First-principles data

interstitial O near the interface of SiO$_{2}$ with GaN of either polarity, 5.1 Å into the GaN from interface 2, the N face, (000-1), of GaN against SiO2, bonded to 4 Ga at charge +2, bonded to 3 Ga at charge -2; TASK (remark: one site in one model; the same calculation in HSE06 missed its lab check); Hubbard U of the defect level, U_eff, with q = -1 as the middle charge state: -1.20 eV
lone Ir ad-atom on Ni(111); r²SCAN+rVV10 (remark: this method missed its lab check on barriers); E$_{d}$ (hopping, easiest direction): 0.067 eV
VSi$_{2}$ (space group P6$_{2}$22, no. 180), F trapped at a vacancy of Si, fluorine with 2 V and 4 Si in its coordination shell; r2SCAN; F Bader charge: -0.79 e; Bader atomic volume of fluorine: 9.3 Å³
amorphous oxide with a metal composition of In:Ga:Zn = 2:3:1, O atom (bonded to 1 In, 2 Ga and 1 Zn at 1.95 to 2.28 Å), pristine, quenched model 4; r2SCAN (remark: such values missed their lab check; a learned potential made the glass); ¹⁷O NMR quadrupolar coupling parameter C_Q: -1.83 MHz; asymmetry parameter of the nuclear quadrupole interaction: 0.49